Task: estimate the PBEsol result for Ru$_{3}$WO$_{8}$ (P2/m).
Answer: theoretical band gap 0.00 eV

Task: estimate the PBE result for substitutional Zn on the Li site in CuLiO (I4/mmm) (sublattice concentration 1/12).
Answer: theoretical widest gap near the Fermi level 0.770 eV and theoretical gap between filled and empty levels 0.000 eV